DFT results

Task: estimate the GGA-PBEsol result for LiTaN2 in R-3m.
Answer: lowest optical phonon at the zone centre (negative if imaginary) 128.4 cm⁻¹, mean electronic relative permittivity 9.827 and long-wavelength refractive index (mean over directions) 3.135

Task: estimate the M06-2X result for tetragonal Cu2InBSe4 in I-4, No. 82.
Answer: calculated band gap 4.61 eV

Q: What does r²SCAN+D4 give for Bi2O2Te in I4/mmm (-1.6% biaxial strain in the (110) plane)?
A: The calculated smallest direct gap is 1.337 eV.

Task: estimate the r²SCAN result for monoclinic Nb4C3 in C2/m, No. 12.
Answer: electron-phonon coupling constant λ 0.541 and electrons' mean free path at 300 K 5.577 nm

Task: estimate the GGA-PBEsol result for tetragonal Rb2MnCl4Br2 in I4/mmm, No. 139.
Answer: lowest optical phonon at the zone centre (negative if imaginary) 32.37 cm⁻¹

Q: What does r²SCAN give for Ti2TaSn in Fm-3m?
A: The lattice constant a is 6.567 Å, the density is 9.275 g/cm³ and the mean distance to the nearest neighbour is 2.843 Å.

Q: What does GGA-PBEsol give for cubic PbHg3Te4 in P-43m, No. 215?
A: The volume is 37.5 Å³ per atom.

Task: estimate the GGA-PBEsol result for tetragonal NaCl2 in I4/mmm, No. 139 (remark: without LO-TO splitting).
Answer: highest zone-center phonon 438 cm⁻¹